Computed values

* heavily niobium-doped SnO2 (P42/mnm) with 2.08% tin-site substitution (5.7×10²⁰ cm⁻³), periodic array of neutral dopants, at the undoped r2SCAN lattice, no spin-orbit coupling: LAK on r2SCAN geometries (remark: not checked against measurements; dopant states pin the Fermi level, so the carrier count is an estimate) mean energy of the third-lowest Nb d level in the conduction band (above the valence band edge) 3.84 eV, bottom of the third-lowest Nb d level in the conduction band (above the valence band edge) 3.68 eV, top of the third-lowest Nb d level in the conduction band (above the valence band edge) 3.92 eV, filling of the third-lowest Nb d level in the conduction band 0.0 %, share on Nb of the third-lowest Nb d level in the conduction band 69 %